Computed values

Calculations on Ag2GaAlS4 [I-4] with derived from our DFT code (r2SCAN) and from the RPA on formation and cohesion (on r2SCAN's orbitals) yield a discrepancy in energy of formation between the random-phase approximation and the exchange-correlation functional of 0.03 eV atom⁻¹.

With derived from our DFT code (r2SCAN) and from the RPA on formation and cohesion (on r2SCAN's orbitals), we obtain for orthorhombic La3Ga2P [Cmmm, #65] a discrepancy in energy of formation between the random-phase approximation and the exchange-correlation functional of 0.10 eV atom⁻¹.

With derived from VASP (r2SCAN) and from the RPA on formation and cohesion (on r2SCAN's orbitals), we obtain for rhombohedral Rh(NO2)3 [R-3, #148] a discrepancy in energy of formation between the random-phase approximation and the exchange-correlation functional of 0.17 eV atom⁻¹.

With derived from our DFT code (r2SCAN) and from the RPA on formation and cohesion (on r2SCAN's orbitals), we obtain for tetragonal Ti2W3Pt [P4/mmm, #123] a discrepancy in energy of formation between the random-phase approximation and the exchange-correlation functional of 0.05 eV atom⁻¹.

With derived from our DFT code (r2SCAN) and from the RPA on formation and cohesion (on r2SCAN's orbitals), we obtain for In2GaAlAs4 [I-4] a discrepancy in energy of formation between the random-phase approximation and the exchange-correlation functional of 0.03 eV atom⁻¹.

With derived from our DFT code (r2SCAN) and from the RPA on formation and cohesion (on r2SCAN's orbitals), we obtain for cubic Pd4In3Ge [Im-3m, #229] a discrepancy in energy of formation between the random-phase approximation and the exchange-correlation functional of 0.04 eV atom⁻¹.

With derived from our DFT code (r2SCAN) and from the RPA on formation and cohesion (on r2SCAN's orbitals), we obtain for Ti2CO [R-3m] a discrepancy in energy of formation between the random-phase approximation and the exchange-correlation functional of 0.09 eV atom⁻¹.

With derived from VASP (r2SCAN) and from the RPA on formation and cohesion (on r2SCAN's orbitals), we obtain for Ir(NO2)3 [R-3] a discrepancy in energy of formation between the random-phase approximation and the exchange-correlation functional of 0.14 eV atom⁻¹.